DFT results

| Crystal | Case | Functional | Remark | Result |
|---|---|---|---|---|
| (111)-oriented SrTiO3/LaAlO3 perovskite superlattice | alternating 3 and 1 cation planes, zero stress, space group P1 | r2SCAN+rVV10 | not checked against measurements | mean bond length of Sr 2.723 Å; shortest bond of Sr 2.585 Å; effective coordination number of Sr 11.5; largest displacement of Sr from its ideal site 0.05 Å; mean bond length of La 2.676 Å; shortest bond of La 2.541 Å |
| layered Ruddlesden-Popper perovskite Sr2ZrO4 | (001) epilayer with 0% biaxial strain, sp. gr. P42/ncm | r2SCAN+rVV10 | not checked against measurements | mean bond length of Sr 2.614 Å; shortest bond of Sr 2.400 Å; effective coordination number of Sr 6.3; largest displacement of Sr from its ideal site 0.14 Å; mean bond length of Zr 2.090 Å; shortest bond of Zr 2.070 Å |
| perovskite (SrTiO3)_4 cell with 1 Sr missing and W occupying 1 of the Ti positions | lowest-energy config. found, stress σ = 0, s.g. P1 | r2SCAN+rVV10 | not checked against measurements | mean bond length of Sr 2.700 Å; shortest bond of Sr 2.553 Å; effective coordination number of Sr 11.1; largest displacement of Sr from its ideal site 0.24 Å; mean bond length of Ti 1.938 Å; shortest bond of Ti 1.812 Å |
| SrZrO3 crystallized in a perovskite lattice | Pnma, fully optimized at zero pressure | r2SCAN+rVV10 | not checked against measurements | mean bond length of Sr 2.671 Å; effective coordination number of Sr 7.8; mean bond length of Zr 2.097 Å; effective coordination number of Zr 6 |
| perovskite SrHfO3 with 1 N_O and 1 F_O substitutions in 8 formula units | lowest-energy config. found, stress σ = 0, s.g. P1 | r2SCAN+rVV10 | not checked against measurements | mean bond length of Sr 2.692 Å; shortest bond of Sr 2.487 Å; effective coordination number of Sr 8.2; largest displacement of Sr from its ideal site 0.19 Å; mean bond length of Hf 2.079 Å; shortest bond of Hf 1.969 Å |
| perovskite SrTiO3 with 1 Bi_Sr and 1 Na_Sr substitutions in 4 formula units | cell relaxed to zero stress, most favorable configuration found, in space group Pm | r2SCAN+rVV10 | not checked against measurements | mean bond length of Sr 2.700 Å; shortest bond of Sr 2.509 Å; effective coordination number of Sr 10.5; largest displacement of Sr from its ideal site 0.26 Å; mean bond length of Na 2.661 Å; shortest bond of Na 2.439 Å |
| layered Ruddlesden-Popper perovskite Sr3Ti2O7 | (001) film clamped to the lattice of LaNiO3, space group Ccce | r2SCAN+rVV10 | not checked against measurements | mean bond length of Sr 2.664 Å; shortest bond of Sr 2.497 Å; effective coordination number of Sr 9.6; largest displacement of Sr from its ideal site 0.05 Å; mean bond length of Ti 1.932 Å; shortest bond of Ti 1.908 Å |
| perovskite (SrTiO3)_8 cell with 1 O missing and Ca occupying 1 of the Ti positions | lowest-energy config. found, stress σ = 0, s.g. P1 | r2SCAN+rVV10 | not checked against measurements | mean bond length of Sr 2.727 Å; shortest bond of Sr 2.501 Å; effective coordination number of Sr 10.3; largest displacement of Sr from its ideal site 0.19 Å; mean bond length of Ti 1.936 Å; shortest bond of Ti 1.740 Å |
| In-substituted perovskite SrTiO3 (1 In_Ti + 1 H_i per 8 f.u.) | lowest-energy config. found, stress σ = 0, s.g. P1 | r2SCAN+rVV10 | not checked against measurements | mean bond length of Sr 2.713 Å; shortest bond of Sr 2.501 Å; effective coordination number of Sr 10.4; largest displacement of Sr from its ideal site 0.27 Å; mean bond length of Ti 1.939 Å; shortest bond of Ti 1.841 Å |
| perovskite SrTiO3 with 1 Ga for Ti and 1 Ta for Ti in 8 formula units | lowest arrangement found, stress-free, space group R3 | r2SCAN+rVV10 | not checked against measurements | mean bond length of Sr 2.726 Å; shortest bond of Sr 2.614 Å; effective coordination number of Sr 11.1; largest displacement of Sr from its ideal site 0.13 Å; mean bond length of Ti 1.953 Å; shortest bond of Ti 1.910 Å |
| (001)-oriented SrTiO3/SrZrO3 perovskite superlattice | unstressed stack of alternating 1- and 1-cation-plane slabs, Pc | r2SCAN+rVV10 | not checked against measurements | mean bond length of Sr 2.722 Å; shortest bond of Sr 2.512 Å; effective coordination number of Sr 9.7; largest displacement of Sr from its ideal site 0.16 Å; mean bond length of Ti 1.945 Å; shortest bond of Ti 1.876 Å |
| layered Ruddlesden-Popper perovskite Sr3Ti2O7 | (001) epilayer with 0% biaxial strain, sp. gr. I4/mmm | r2SCAN+rVV10 | not checked against measurements | mean bond length of Sr 2.689 Å; shortest bond of Sr 2.473 Å; effective coordination number of Sr 9.8; largest displacement of Sr from its ideal site 0.02 Å; mean bond length of Ti 1.952 Å; shortest bond of Ti 1.946 Å |
| perovskite-type SrTiO3 in which hafnium replaces 1 of the titanium atoms in 4 formula units | film orientation: (110), biaxial strain: 0%, SG: P1 | r2SCAN+rVV10 | not checked against measurements; for one orientation of the dopants | mean bond length of Sr 2.733 Å; shortest bond of Sr 2.538 Å; effective coordination number of Sr 10.7; largest displacement of Sr from its ideal site 0.10 Å; mean bond length of Hf 2.052 Å; shortest bond of Hf 2.037 Å |
| defect-pyrochlore SrHfO3 | stress-free, space group Fd-3m | r2SCAN+rVV10 | not checked against measurements; the defect-pyrochlore cell's phonons weren't tested | mean bond length of Sr 2.577 Å; effective coordination number of Sr 6; mean bond length of Hf 2.084 Å; effective coordination number of Hf 6 |
| layered Ruddlesden-Popper perovskite Sr3Zr2O7 | (001) film at -2% biaxial strain, space group Cmc21 | r2SCAN+rVV10 | not checked against measurements | mean bond length of Sr 2.613 Å; shortest bond of Sr 2.455 Å; effective coordination number of Sr 6.7; largest displacement of Sr from its ideal site 0.20 Å; mean bond length of Zr 2.082 Å; shortest bond of Zr 2.062 Å |
| perovskite SrTiO3 with 2 Gd substituting for Sr and 1 Sr vacancy per 8 formula units | stress-free Pmm2 phase, lowest-energy configuration sampled | r2SCAN+rVV10 | not checked against measurements | mean bond length of Sr 2.695 Å; shortest bond of Sr 2.479 Å; effective coordination number of Sr 10.7; largest displacement of Sr from its ideal site 0.13 Å; mean bond length of Gd 2.409 Å; shortest bond of Gd 2.386 Å |
| perovskite SrTiO3 with 1 Y for Ti and 1 F for O in 8 formula units | lowest arrangement found, stress-free, space group P1 | r2SCAN+rVV10 | not checked against measurements | mean bond length of Sr 2.700 Å; shortest bond of Sr 2.484 Å; effective coordination number of Sr 9.9; largest displacement of Sr from its ideal site 0.21 Å; mean bond length of Ti 1.939 Å; shortest bond of Ti 1.796 Å |
| perovskite (SrTiO3)_4 cell with 1 Sr missing and Ta occupying 2 of the Ti positions | lowest-energy config. found, stress σ = 0, s.g. C2 | r2SCAN+rVV10 | not checked against measurements; its symmetry isn't settled | mean bond length of Sr 2.741 Å; shortest bond of Sr 2.646 Å; effective coordination number of Sr 11.6; largest displacement of Sr from its ideal site 0.03 Å; mean bond length of Ti 1.952 Å; shortest bond of Ti 1.929 Å |
| (Y, Al) co-substituted perovskite SrTiO3 (6 Y on Sr sites and 6 Al on Ti sites per 8 formula units) | one quasi-random cell, stress-free, space group Pm | r2SCAN+rVV10 | not checked against measurements | mean bond length of Sr 2.574 Å; shortest bond of Sr 2.394 Å; effective coordination number of Sr 8.8; largest displacement of Sr from its ideal site 0.21 Å; mean bond length of Y 2.401 Å; shortest bond of Y 2.259 Å |
| Ruddlesden-Popper Sr5Ti4O13 | (001) film at -3% biaxial strain, space group Ccce | r2SCAN+rVV10 | not checked against measurements | mean bond length of Sr 2.654 Å; shortest bond of Sr 2.512 Å; effective coordination number of Sr 9.9; largest displacement of Sr from its ideal site 0.06 Å; mean bond length of Ti 1.931 Å; shortest bond of Ti 1.901 Å |
| perovskite SrTiO3 with 1 Zr for Ti in 4 formula units | (001) film at 0% biaxial strain, space group P1 | r2SCAN+rVV10 | not checked against measurements; for one orientation of the dopants | mean bond length of Sr 2.740 Å; shortest bond of Sr 2.548 Å; effective coordination number of Sr 10.6; largest displacement of Sr from its ideal site 0.13 Å; mean bond length of Zr 2.072 Å; shortest bond of Zr 2.056 Å |
| 4H hexagonal SrCeO3 | stress-free, space group P31c | r2SCAN+rVV10 | not checked against measurements; the 4H hexagonal cell is probably only metastable; the 4H hexagonal cell's phonons weren't tested | mean bond length of Sr 2.537 Å; effective coordination number of Sr 5.7; mean bond length of Ce 2.264 Å; effective coordination number of Ce 6 |
| (111)-oriented SrTiO3/SrHfO3 perovskite superlattice | unstressed stack of alternating 2- and 2-cation-plane slabs, Pc | r2SCAN+rVV10 | not checked against measurements | mean bond length of Sr 2.724 Å; shortest bond of Sr 2.520 Å; effective coordination number of Sr 9.8; largest displacement of Sr from its ideal site 0.17 Å; mean bond length of Ti 1.970 Å; shortest bond of Ti 1.935 Å |
| perovskite SrTiO3 with 1 Zn_Ti and 2 Nb_Ti substitutions in 4 formula units | lowest-energy config. found, stress σ = 0, s.g. P1 | r2SCAN+rVV10 | not checked against measurements | mean bond length of Sr 2.725 Å; shortest bond of Sr 2.528 Å; effective coordination number of Sr 10.0; largest displacement of Sr from its ideal site 0.17 Å; mean bond length of Nb 1.973 Å; shortest bond of Nb 1.920 Å |
| perovskite SrHfO3 with 1 Sr for Hf and 1 O vacancy in 8 formula units | lowest arrangement found, stress-free, space group P1 | r2SCAN+rVV10 | not checked against measurements | mean bond length of Sr 2.614 Å; shortest bond of Sr 2.297 Å; effective coordination number of Sr 7; largest displacement of Sr from its ideal site 0.34 Å; mean bond length of Hf 2.075 Å; shortest bond of Hf 1.883 Å |
| layered Ruddlesden-Popper perovskite Sr2TiO4 | (001) epilayer with +2% biaxial strain, sp. gr. I4/mmm | r2SCAN+rVV10 | not checked against measurements | mean bond length of Sr 2.673 Å; shortest bond of Sr 2.450 Å; effective coordination number of Sr 8.5; largest displacement of Sr from its ideal site 0.02 Å; mean bond length of Ti 1.972 Å; shortest bond of Ti 1.962 Å |
| perovskite SrTiO3 with 1 Al for Ti and 1 Ta for Ti in 8 formula units | lowest arrangement found, stress-free, space group Pm | r2SCAN+rVV10 | not checked against measurements | mean bond length of Sr 2.726 Å; shortest bond of Sr 2.622 Å; effective coordination number of Sr 11.3; largest displacement of Sr from its ideal site 0.09 Å; mean bond length of Ti 1.950 Å; shortest bond of Ti 1.882 Å |
| K/Ta co-substituted Sr2TiO4 (Ruddlesden-Popper phase, 2 K replacing Sr and 2 Ta replacing Ti in 4 f.u.) | energetically most favorable arrangement found, stress-free cell (P4mm) | r2SCAN+rVV10 | not checked against measurements | mean bond length of Sr 2.689 Å; shortest bond of Sr 2.383 Å; effective coordination number of Sr 8.6; largest displacement of Sr from its ideal site 0.13 Å; mean bond length of K 2.763 Å; shortest bond of K 2.510 Å |
| perovskite-type SrTiO3 in which barium replaces 1 of the strontium atoms in 8 formula units | space group R3m, zero stress | r2SCAN+rVV10 | not checked against measurements | mean bond length of Sr 2.758 Å; shortest bond of Sr 2.689 Å; effective coordination number of Sr 11.9; largest displacement of Sr from its ideal site 0.06 Å; mean bond length of Ba 2.801 Å; shortest bond of Ba 2.773 Å |
| perovskite SrTiO3 with 1 Sc_Ti and 1 Nb_Ti substitutions in 8 formula units | lowest-energy config. found, stress σ = 0, s.g. P1 | r2SCAN+rVV10 | not checked against measurements; functionals give different space groups | mean bond length of Sr 2.729 Å; shortest bond of Sr 2.511 Å; effective coordination number of Sr 10.8; largest displacement of Sr from its ideal site 0.14 Å; mean bond length of Ti 1.951 Å; shortest bond of Ti 1.856 Å |
| (Nb, N) co-substituted perovskite SrHfO3 (1 Nb on Hf sites and 1 N on O sites per 8 formula units) | lowest-energy config. found, stress σ = 0, s.g. P1 | r2SCAN+rVV10 | not checked against measurements | mean bond length of Sr 2.698 Å; shortest bond of Sr 2.491 Å; effective coordination number of Sr 8.4; largest displacement of Sr from its ideal site 0.18 Å; mean bond length of Hf 2.077 Å; shortest bond of Hf 2.047 Å |
| perovskite SrTiO3 with 1 La for Sr and 1 Al for Ti in 4 formula units | lowest arrangement found, (111) film clamped to the lattice of SrRuO3, space group P1 | r2SCAN+rVV10 | not checked against measurements; for one orientation of the dopants | mean bond length of Sr 2.727 Å; shortest bond of Sr 2.589 Å; effective coordination number of Sr 11.3; largest displacement of Sr from its ideal site 0.07 Å; mean bond length of La 2.676 Å; shortest bond of La 2.562 Å |